- Mo6Co (space group #166), 1.5 GPa: PET-OMat-S (machine-learned potential) atomic volume 15.1 Å³ per atom
- Pt6Ag2Zn (space group #69): hybrid DFT (HSE06) atomic volume 15.4 Å³ per atom
- Ti8SiGeC4S2 (space group #44), 16 GPa: DFT (r2SCAN) atomic volume 11.9 Å³ per atom
- InSnBi (space group #70): PET-OMat-S (machine-learned potential) atomic volume 30.6 Å³ per atom
- W6AgSe8 (space group R-3): SevenNet-l3i5 (machine-learned potential) atomic volume 21.7 Å³ per atom
- Ti3Pd5 (space group #123), 15 GPa: HSE12s+SOC atomic volume 14.2 Å³ per atom
- SrGeF6 (space group #166): SOGGA atomic volume 12.4 Å³ per atom
- WTiIr2O8 (space group #35), +1% biaxial strain parallel to (100): DFT (r2SCAN) atomic volume 11.2 Å³ per atom